{"compound": "Ga2 Ge1 P4 Zn1", "space_group": "I-42m", "system": "temperature: 400", "method": "HSE06", "BTE-calculated κ_latt in the direction of easiest heat flow at 400 K (DFT-HSE06) [W m⁻¹ K⁻¹]": 39.87, "direction-averaged LTC in the isotopically pure limit at 400 K (phonon BTE at the HSE06 level) [W m⁻¹ K⁻¹]": 42.20, "Γ_4ph/Γ_total of heat-carrying modes (400 K, BTE, HSE06) [%]": 13.0, "MFP below which phonons contribute 50% of κ_lat at 400 K (HSE06, BTE) [nm]": 428.4, "a-axis lattice thermal conductivity at 400 K (BTE, HSE06) [W m⁻¹ K⁻¹]": 39.87, "lattice thermal conductivity along the b axis at 400 K from the Boltzmann transport equation with HSE06 [W m⁻¹ K⁻¹]": 39.87}